Ag3Al5 (Amm2, no. 38) by r2SCAN meta-GGA => theoretical energy band gap 0.00 eV
CsLiPaTe3 (P21/m, no. 11) by HSE06 hybrid DFT => theoretical energy band gap 2.17 eV
C19H17NO2 (P-1) by HSE06 hybrid DFT => theoretical energy band gap 4.61 eV
C22H16Cl2N6O4 (P-1, no. 2) by HSE06 hybrid DFT => theoretical energy band gap 2.32 eV
Ti2VPtN (P4/mmm, no. 123) by r2SCAN meta-GGA => theoretical energy band gap 0.00 eV
Ag2Co3F8 (C2/m, no. 12) by HSE06 hybrid DFT => theoretical energy band gap 3.18 eV
Y4GeTe4 (C2/m, no. 12) by HSE06 hybrid DFT => theoretical energy band gap 0.17 eV
Hg2BeTe3 (Cmc21, no. 36) by GW (G0W0 from r²SCAN) => theoretical energy band gap 1.35 eV
Ca4La (R-3m) by r2SCAN meta-GGA => theoretical energy band gap 0.00 eV
FrNiP (P-1, no. 2) by HSE06 hybrid DFT => theoretical energy band gap 0.00 eV
La2AgMnSe5 (Cmcm, no. 63) by HSE06 hybrid DFT => theoretical energy band gap 0.00 eV
FrLuPo2 (R-3m, no. 166) by HSE06 hybrid DFT => theoretical energy band gap 1.56 eV
ordered Sr0.2Ca0.8S (C2/m, no. 12) by HSE06 hybrid DFT => theoretical energy band gap 3.41 eV
C16H26N2O7 (P1, no. 1) by HSE06 hybrid DFT => theoretical energy band gap 5.39 eV
NiPd4Cu4 (I4/mmm, no. 139) by r2SCAN meta-GGA => theoretical energy band gap 0.00 eV
ThRu2SiC (Cmcm, no. 63) by HSE06 hybrid DFT => theoretical energy band gap 0.00 eV
Sr3N (P63/mcm, no. 193) by r²SCAN+rVV10 => theoretical energy band gap 0.00 eV
Sc2PtSn2 (C2/m, no. 12) by HSE06 hybrid DFT => theoretical energy band gap 0.00 eV
Co2P2O7 (C2/c, no. 15) by r²SCAN+U => theoretical energy band gap 3.47 eV
C7H11O15S2Sc3 (P-1) by HSE06 hybrid DFT => theoretical energy band gap 4.71 eV
ZrSnO3 (R-3, no. 148) by HSE06 hybrid DFT => theoretical energy band gap 2.94 eV
Er(SeO3)Cl (Pnma, no. 62) by HSE06 hybrid DFT (remark: 4f levels left out) => theoretical energy band gap 6.02 eV
Cs2KTlF6 (Fm-3m, no. 225) by HSE06 hybrid DFT => theoretical energy band gap 5.85 eV
Na3Sm2SbTe6 (C2/m, no. 12) by r²SCAN+rVV10 (remark: 4f levels left out) => theoretical energy band gap 1.90 eV